LaNiSn3 in Cmmm, interstitial H | r²SCAN | binding energy of one added H atom: -0.12 eV | volume that one added H atom takes up: 0.2 Å³ | change of the cell's net moment with one H atom added: 0.00 μB
KMnO₄ in Pnma, (001) surface, NSP calculation | r2SCAN+U | surface energy: 0.16 J/m2
Gd₁₂Al₁₇Si₃O₄₅N₃ in P1 | HSE06 | calculated band gap: 4.16 eV
YNi4In in P63mc, (10-10) surface | r²SCAN (remark: on (10−10), with the saddle 0.35 eV below the gas) | barrier to splitting gaseous NH3 in r2SCAN: 0.00 eV
LaHfN2 in R-3m, (10-14) surface | r²SCAN | work function: 1.71 eV
Sc₂O₂Te in I4/mmm | r²SCAN | bulk modulus: 98 GPa
PdSi9 in R-3m | PBEsol | density: 3.06 g/cm³ | energy above competing phases: 56 meV/atom | states at Fermi level: 0.15 per eV per atom
Co₂₄Al₅ in I4̄3m | r²SCAN | magnetic moment: 1.42 μB/atom
InGa3As4 in I-42m | G0W0 from r2SCAN (with r2SCAN's spin-orbit coupling added) | calculated least direct gap by G0W0 with spin-orbit coupling: 1.01 eV | calculated excess of the least direct gap over the band gap by G0W0 with spin-orbit coupling: 0.00 eV
Zn2Ge3O8 in C2/c, (001) surface | r²SCAN | surface energy: 1.10 J/m2
SiTe2 in Ibam | HSE06 | calculated least direct gap: 0.89 eV
KPtGa₆ in P4/mmm, (102) surface | r²SCAN | work function: 3.80 eV
BeCoRhO₄ in Pnma | HSE06 | calculated least direct gap: 3.00 eV | density: 6.35 g/cm³ | energy above competing phases: -17 meV/atom
NaScHfSe₄ in P2₁/m, (122̄) surface | r²SCAN | surface energy: 0.40 J/m2
ordered Hg₀.₂Zn₀.₈Te in I4̄ | HSE06 | calculated band gap: 1.70 eV
Sr₃IrO₆ in Ia3̄ | r2SCAN+rVV10 | magnetic moment: 0.00 μB/atom
HfZrCS in P3̄m1 | r²SCAN | bulk modulus: 178 GPa
CsRh₄Ga₂Ge₂ in I4/mmm | r2SCAN+rVV10 | formation energy: -0.53 eV/atom
Cu₂₄Al₇Sn in Pm3̄m | r²SCAN | density: 7.72 g/cm³ | energy above competing phases: 27 meV/atom | cohesive energy: 3.96 eV/atom | states at Fermi level: 0.28 per eV per atom
Zn₂InTi₂TaO₁₀ in Pbcm | r2SCANh | density: 5.80 g/cm³ | energy above competing phases: 60 meV/atom
ZnGa₂GeAs₄ in I4̄ | r²SCAN | binding energy of a hydrogen-like donor: 2.6 meV | orbital radius of a hydrogen-like donor: 188.5 Å | static permittivity that screens a point charge: 14.8
CsIr₂P₂ in I4/mmm | r2SCAN+rVV10 | magnetic moment: 0.00 μB/atom
CoRu₂Zn in P6̄m2 | r²SCAN | shear modulus: 104 GPa | Young's modulus: 270 GPa
scheelite LiLuF₄, (112) surface | r²SCAN | adsorption energy of CO by the try's functional: -0.33 eV
ordered Ga₀.₂₅Al₀.₇₅P in P3m1 | HSE06 | calculated band gap: 2.44 eV
Ba₅V₃O₁₃ in P3̄ | r2SCAN+U | calculated least direct gap: 2.32 eV
CuHgZnAlTe₄ in I4̄ | r2SCAN+rVV10 | volume: 29.0 Å³/atom
Ni₂GeTe in R3m | r²SCAN | shear modulus: 35 GPa | Young's modulus: 90 GPa
Cs₂CaSnI₆ in P2₁/c, (111) surface | r2SCAN+rVV10 | surface energy: 0.24 J/m2
Er₆PdCl₁₀ in P1̄ | r2SCAN+rVV10 (remark: 4f moments left out) | magnetic moment: 0.00 μB/atom
GdZn₇TiV₁₅O₄₈ in P1, (11̄0) surface | r²SCAN | surface energy: 0.67 J/m2
BiSbO₃ in Pna2₁, Sn incorporated on the Sb sublattice | the study of a defect (r2SCAN, against HSE06's band edges) | dopant's formation energy in mid-gap: 1.52 eV